Computed values

HISS gives CdRh2Zn (Fm-3m, #225) (remark: without LO-TO splitting) a highest phonon wavenumber at q = 0 (without LO–TO splitting) of 217 1/cm.